1. MoPtSi (space group F-43m): MACE-MPA-0 (machine-learned potential) (remark: without LO-TO splitting) highest Γ-point phonon frequency 235 cm^-1
2. Cr2AlNbSe6 (space group R3, No. 146), +1.5% biaxial strain parallel to (0001): PBEsol magnetic moment 0.40 Bohr magnetons per atom
3. In2Ga5As7 (space group R3m), +1% biaxial strain in the (0001) plane: PBE E_strain 1.795 meV/atom, average in-plane stress (σxx + σyy)/2 (tensile > 0) 1.196 GPa
4. Mg4OsN4 (space group P-43m): PET-OMat-S (machine-learned potential) volume 12.7 Å3/atom
5. CdSiS2 (space group P-6m2): PBE N(E) within ~0.2 eV of EF 0.198 states/eV per atom
6. wurtzite SiC, from an initial WZ structure: GFN1-xTB (tight binding) G_VRH 132.9 GPa, aggregate Young's modulus Y (VRH) 327.2 GPa, structural energy difference relative to the P-6m2 form -375.1 meV/atom, isotropic Poisson ratio (VRH) 0.231, empirically estimated Vickers hardness 20.07 GPa; vs experiment: SiC (phase not stated): Young's modulus = 440 GPa (298 K), Knoop hardness = 2480 kgf/mm², or 24.32 GPa (100 g load); SiC (α (mainly 6H), P63mc): Poisson's ratio = 0.16 (ceramic, hot-pressed, Al-based sintering aid, ultrasonic wave speeds); SiC (α, P63mc): shear modulus = 177 GPa (ceramic, sintered)
7. cubic diamond (C): HSEsol theoretical band gap 5.25 eV; vs experiment: band gap = 5.3 eV (diamond, 298 K)
8. Pb3GeSn2 (space group Imm2, No. 44): MACE-MPA-0 (machine-learned potential) ΔEf 0.22 eV/atom
9. corundum-type In2O3, +3% (0001) biaxial strain, out-of-plane dimension fixed: PBE conduction-band effective mass 0.12 mₑ; vs experiment: unstrained In2O3 (Ia-3): electron mass = 0.3 m_e (crystalline)
10. 8H-ZnS (space group P63mc, No. 186), initial space group P63mc, form 1: PBE lowest Γ-point phonon frequency excluding acoustic modes (imaginary reported as negative) 27.01 cm^-1, average high-frequency dielectric constant 5.904, zero-frequency electronic refractive index (directional average) 2.430, Δn (ne − no) 0.006; vs experiment: ZnS (phase not stated): electronic permittivity = 5.07 (square of refractive index, labelled sodium D line), refractive index = 2.356 (298 K); ZnS (wurtzite, P63mc): size of the birefringence = 0.004 (single crystal, at 1400 nm)
11. HgZnS2 (space group P3m1, No. 156): PBE conduction-band effective mass 0.07 mₑ
12. LuAlZrO5 (space group Amm2), at 6 GPa: LDA hole eff. mass (directional harmonic avg.) 1.744 mₑ